Calculated properties

r2SCAN run on LaCrS3 in Pnma, (0 0 1) surface, slab thickness = 13.0 Å finished: ionization energy = 4.83 eV
PBEsol run on RuFe2Al3 in P4/mmm, (1 1 0) surface, slab thickness = 4.1 Å finished: calculated E_g = 0.00 eV